MoN (P6_3/mmc), P = 12 GPa | DFT (PBE) | mean density of states in a window of roughly ±0.2 eV centred on EF 0.374 states/eV per atom